formula  space group  functional  result
MgZnS2  P-4m2  r2SCAN  density 3.03 g/cm³; energy above competing phases 31 meV/atom; cohesive energy 3.57 eV/atom
ScZr5CuTe2  Amm2  r2SCAN+rVV10  density 7.07 g/cm³; energy above competing phases 8 meV/atom; cohesive energy 5.43 eV/atom; states at Fermi level 0.70 per eV per atom